rhombohedral La2IrTe (R-3m, #166) | r2SCAN+rVV10 | 5d orbital population per La atom (occupied states): 2.0 | EF-referenced center of mass of the occupied La 5d partial DOS: -2.78 eV | 4f orbital population per La atom (occupied states): 0.2 | EF-referenced center of mass of the occupied La 4f partial DOS: -2.18 eV | 5d orbital population per Ir atom (occupied states): 8.1 | EF-referenced center of mass of the occupied Ir 5d partial DOS: -2.43 eV
orthorhombic La6Ga2Si (Immm, #71) | r2SCAN | 5d orbital population per La atom (occupied states): 2.1 | EF-referenced center of mass of the occupied La 5d partial DOS: -1.23 eV | 4f orbital population per La atom (occupied states): 0.1 | EF-referenced center of mass of the occupied La 4f partial DOS: -0.82 eV | 4s orbital population per Ga atom (occupied states): 1.1 | EF-referenced center of mass of the occupied Ga 4s partial DOS: -5.73 eV
hexagonal Zr6PtGe2 (P-62m, #189) | r2SCAN | 4p orbital population per Ge atom (occupied states): 3.1 | EF-referenced center of mass of the occupied Ge 4p partial DOS: -2.56 eV
tetragonal Pd5GeAs (P4/mmm, #123) | r2SCAN | 4s orbital population per As atom (occupied states): 1.6 | EF-referenced center of mass of the occupied As 4s partial DOS: -12.68 eV | 4p orbital population per As atom (occupied states): 3.5 | EF-referenced center of mass of the occupied As 4p partial DOS: -5.17 eV
monoclinic Ca2GdMoO6 (P2_1/c, #14) | r2SCAN+U | 5d orbital population per Gd atom (occupied states): 1.3 | centroid of the occupied Gd 5d PDOS (E_VBM = 0): -4.26 eV | 4f orbital population per Gd atom (occupied states): 7.1 | centroid of the occupied Gd 4f PDOS (E_VBM = 0): -3.64 eV | 4d orbital population per Mo atom (occupied states): 3.5 | centroid of the occupied Mo 4d PDOS (E_VBM = 0): -5.13 eV
Sc2MgGaN (P4/mmm) | r2SCAN | 2p orbital population per N atom (occupied states): 4.5 | EF-referenced center of mass of the occupied N 2p partial DOS: -4.34 eV
monoclinic ScNbO4 (C2/m, #12) | r2SCAN | 3d orbital population per Sc atom (occupied states): 1.1 | centroid of the occupied Sc 3d PDOS (E_VBM = 0): -2.37 eV | 4d orbital population per Nb atom (occupied states): 2.5 | centroid of the occupied Nb 4d PDOS (E_VBM = 0): -3.18 eV | 2p orbital population per O atom (occupied states): 4.9 | centroid of the occupied O 2p PDOS (E_VBM = 0): -1.86 eV
C8H7Cl4N2O2 (P21/m) | r2SCAN+rVV10 | 2p orbital population per N atom (occupied states): 3.9 | EF-referenced center of mass of the occupied N 2p partial DOS: -6.96 eV | 3p orbital population per Cl atom (occupied states): 5.0 | EF-referenced center of mass of the occupied Cl 3p partial DOS: -4.49 eV
tetragonal La2Pd3PtSi4 (P-4m2, #115) | r2SCAN | 5d orbital population per Pt atom (occupied states): 8.9 | EF-referenced center of mass of the occupied Pt 5d partial DOS: -4.00 eV | 3p orbital population per Si atom (occupied states): 2.8 | EF-referenced center of mass of the occupied Si 3p partial DOS: -3.46 eV
orthorhombic GeSeBr2 (Pnna, #52) | r2SCAN+rVV10 | 4s orbital population per Ge atom (occupied states): 1.2 | centroid of the occupied Ge 4s PDOS (E_VBM = 0): -9.51 eV | 4p orbital population per Ge atom (occupied states): 2.1 | 4p orbital population per Se atom (occupied states): 4.3 | centroid of the occupied Se 4p PDOS (E_VBM = 0): -1.90 eV | 4p orbital population per Br atom (occupied states): 5.2
tetragonal LaNiRhAl2 (P4/nmm, #129) | r2SCAN | 5d orbital population per La atom (occupied states): 2.2 | EF-referenced center of mass of the occupied La 5d partial DOS: -2.52 eV | 4f orbital population per La atom (occupied states): 0.2 | EF-referenced center of mass of the occupied La 4f partial DOS: -1.77 eV | 3d orbital population per Ni atom (occupied states): 8.9 | EF-referenced center of mass of the occupied Ni 3d partial DOS: -1.80 eV
monoclinic YIn2SnSe4 (P2/m, #10) | r2SCAN+rVV10 | 5p orbital population per Sn atom (occupied states): 1.7 | 4p orbital population per Se atom (occupied states): 4.6 | EF-referenced center of mass of the occupied Se 4p partial DOS: -3.16 eV
orthorhombic Mg2Co5P3 (Cmc2_1, #36) | r2SCAN | 3d orbital population per Co atom (occupied states): 8.0 | EF-referenced center of mass of the occupied Co 3d partial DOS: -2.16 eV | 3p orbital population per P atom (occupied states): 4.0 | EF-referenced center of mass of the occupied P 3p partial DOS: -5.46 eV
orthorhombic YScNi2Si4 (Amm2, #38) | r2SCAN | 3p orbital population per Si atom (occupied states): 3.0 | EF-referenced center of mass of the occupied Si 3p partial DOS: -4.00 eV
AgGa2O2(PO4) (C2/c) | r2SCAN | 3p orbital population per P atom (occupied states): 1.1 | centroid of the occupied P 3p PDOS (E_VBM = 0): -6.28 eV | 2p orbital population per O atom (occupied states): 5.0 | centroid of the occupied O 2p PDOS (E_VBM = 0): -3.51 eV
monoclinic CoRh6Pt2 (C2/m, #12) | r2SCAN | 3d orbital population per Co atom (occupied states): 7.5 | EF-referenced center of mass of the occupied Co 3d partial DOS: -2.97 eV | 4d orbital population per Rh atom (occupied states): 8.2 | EF-referenced center of mass of the occupied Rh 4d partial DOS: -2.99 eV | 5d orbital population per Pt atom (occupied states): 8.9 | EF-referenced center of mass of the occupied Pt 5d partial DOS: -3.77 eV
tetragonal Ba5B4TeO14 (P4/mnc, #128) | r2SCAN | 5p orbital population per Te atom (occupied states): 1.3 | centroid of the occupied Te 5p PDOS (E_VBM = 0): -5.91 eV | 2p orbital population per O atom (occupied states): 5.1 | centroid of the occupied O 2p PDOS (E_VBM = 0): -2.32 eV
tetragonal PrGa6 (P4/nbm, #125) | r2SCAN | 5d orbital population per Pr atom (occupied states): 2.3 | EF-referenced center of mass of the occupied Pr 5d partial DOS: -2.51 eV | 4s orbital population per Ga atom (occupied states): 1.0 | EF-referenced center of mass of the occupied Ga 4s partial DOS: -6.72 eV | 4p orbital population per Ga atom (occupied states): 2.0 | EF-referenced center of mass of the occupied Ga 4p partial DOS: -3.71 eV
monoclinic MgHfNb2N4 (P2/m, #10) | r2SCAN | 5d orbital population per Hf atom (occupied states): 2.3 | EF-referenced center of mass of the occupied Hf 5d partial DOS: -5.16 eV | 4d orbital population per Nb atom (occupied states): 3.4 | EF-referenced center of mass of the occupied Nb 4d partial DOS: -4.05 eV | 2p orbital population per N atom (occupied states): 4.3 | EF-referenced center of mass of the occupied N 2p partial DOS: -5.26 eV
orthorhombic TlAlSnTe3 (Cmcm, #63) | r2SCAN+rVV10 | 5p orbital population per Sn atom (occupied states): 1.9 | 5s orbital population per Te atom (occupied states): 1.7 | centroid of the occupied Te 5s PDOS (E_VBM = 0): -11.53 eV | 5p orbital population per Te atom (occupied states): 4.3 | centroid of the occupied Te 5p PDOS (E_VBM = 0): -3.06 eV
rhombohedral RbTl2AsBr6 (R-3, #148) | r2SCAN+rVV10 | 4p orbital population per Rb atom (occupied states): 6.0 | centroid of the occupied Rb 4p PDOS (E_VBM = 0): -9.63 eV | 6s orbital population per Tl atom (occupied states): 2.0 | centroid of the occupied Tl 6s PDOS (E_VBM = 0): -3.47 eV | 6p orbital population per Tl atom (occupied states): 0.8 | 4s orbital population per As atom (occupied states): 2.0
tetragonal CeCoIn5 (P4/mmm, #123) | r2SCAN | 5s orbital population per In atom (occupied states): 1.1 | EF-referenced center of mass of the occupied In 5s partial DOS: -5.59 eV | 5p orbital population per In atom (occupied states): 1.9 | EF-referenced center of mass of the occupied In 5p partial DOS: -3.05 eV
monoclinic Na2Ti4O9 (C2/m, #12) | r2SCAN | 3d orbital population per Ti atom (occupied states): 2.0 | centroid of the occupied Ti 3d PDOS (E_VBM = 0): -2.68 eV | 2p orbital population per O atom (occupied states): 4.9 | centroid of the occupied O 2p PDOS (E_VBM = 0): -1.93 eV
monoclinic Ag5Ge2Te7 (C2, #5) | r2SCAN+rVV10 | 4d orbital population per Ag atom (occupied states): 9.8 | EF-referenced center of mass of the occupied Ag 4d partial DOS: -4.08 eV | 4s orbital population per Ge atom (occupied states): 1.4 | EF-referenced center of mass of the occupied Ge 4s partial DOS: -9.46 eV | 4p orbital population per Ge atom (occupied states): 2.4 | 5s orbital population per Te atom (occupied states): 1.8